tetragonal ZrFe2SiP in I4mm, no. 107
functional: r²SCAN with spin–orbit coupling
magnetocrystalline anisotropy coefficient: 0.046 MJ/m³
magnetic anisotropy energy (MAE): 0.0094 meV per magnetic atom

CaCoGa in P4/nmm
functional: r²SCAN with spin–orbit coupling
magnetocrystalline anisotropy coefficient: -0.17 MJ/m³
magnetic anisotropy energy (MAE): -0.063 meV per magnetic atom

CrCoAs2 in Pmn21
functional: r²SCAN with spin–orbit coupling
magnetocrystalline anisotropy coefficient: 0.12 MJ/m³
magnetic anisotropy energy (MAE): 0.024 meV per magnetic atom
anisotropy field B_a: 0.48 T
magnetic hardness parameter κ: 0.61
theoretical (BH)_max: 84 kJ/m³

Fe3Si in P63/mmc
functional: r²SCAN with spin–orbit coupling
magnetocrystalline anisotropy coefficient: -1.21 MJ/m³
magnetic anisotropy energy (MAE): -0.12 meV per magnetic atom
lab value: Fe3Si (D0_3 (AlFe3 type), Fm-3m): magnetic anisotropy constant = 0.0108 MJ/m³ (0 K)

orthorhombic NbNi5Pt6 intermetallic in Cmmm, no. 65
functional: r²SCAN with spin–orbit coupling
magnetocrystalline anisotropy coefficient: 1.35 MJ/m³
magnetic anisotropy energy (MAE): 0.28 meV per magnetic atom
anisotropy field B_a: 10 T
magnetic hardness parameter κ: 4.00
theoretical (BH)_max: 21 kJ/m³

Zr6FeAu2 in P-62m
functional: r²SCAN with spin–orbit coupling
magnetocrystalline anisotropy coefficient: -0.51 MJ/m³
magnetic anisotropy energy (MAE): -0.58 meV per magnetic atom

tetragonal Sc5Co4Zn intermetallic in P4/mmm, no. 123
functional: r²SCAN with spin–orbit coupling
magnetocrystalline anisotropy coefficient: -0.037 MJ/m³
magnetic anisotropy energy (MAE): -0.0094 meV per magnetic atom

ε-FeSi in P213, no. 198
functional: r²SCAN with spin–orbit coupling
magnetocrystalline anisotropy coefficient: 0.47 MJ/m³
magnetic anisotropy energy (MAE): 0.064 meV per magnetic atom